Calculated properties

## Pt₃O₄ (triplatinum tetroxide) (Pm3̄n), (1 1 1)-oriented surface, 8.1 Å film
HSE03 results
workfunction: 5.82 eV

## yttrium lutetium fluoride YLuF₆ (Fm3̄m)
r2SCAN meta-GGA results
atomic volume: 20.1 Å3/atom

## HfTiMoNi (P4mm), neutral Hf vacancy, 32-atom cell, from the pure elements
DFT (PBEsol) results
ΔE_f: 3.73 eV

## MgCdHg3S5 (R3m), (11-20) surface, 6.2 Å film
HSE06 hybrid DFT results
calculated band gap: 2.24 eV

## AgNCO (P21/m), Hg substituting for Ag, 1 in 8
r²SCAN+rVV10 results
calculated largest spacing between adjacent energy levels near the Fermi level: 2.312 eV
calculated HOMO-LUMO gap: 0.424 eV

## AgBa₂O₆I (R3̄), Te_I, 1 in 4
DSH results
calculated HOMO-LUMO gap: 0.000 eV

## zirconium palladium arsenide ZrPd₅As (P4/mmm), neutral V_As, 28-atom cell
r2SCAN meta-GGA results
DOS near E_F (about ±0.4 eV): 0.249 states/eV per atom

## RuRh₄ intermetallic (I4/m), (0 0 1)-oriented surface, 5.7 Å film
SevenNet-0 (machine-learned potential) results
surface energy γ: 2.02 J/m2

## SrPdAl₃ intermetallic (I4mm), (1 0 0)-oriented surface, 10.8 Å film
r2SCAN meta-GGA results
⟨d_NN⟩: 2.676 Å
slab thickness between the outermost nuclei: 8.925 Å
minimum atomic pair distance r_min: 2.472 Å

## Zr₈Pt₂In₃Ga₃ intermetallic (I4/mmm)
r2SCAN meta-GGA results
atomic volume: 19.8 Å3/atom

## YRh2PdGa4 (R-3m), (11-20) surface, 4.2 Å film
PET-MAD-S 1.6 (machine-learned potential) results
surface energy γ: 1.40 J/m2

## CuHfGeSi(1 0 0) (P4/nmm), 11.1 Å film
r2SCAN meta-GGA results
surface energy γ: 1.91 J/m2